crystal; space group; system; method; WF [eV]
(11-20)-oriented HfMoN2 surface; P-6m2; film thickness 5.4 Å; AM05; 3.27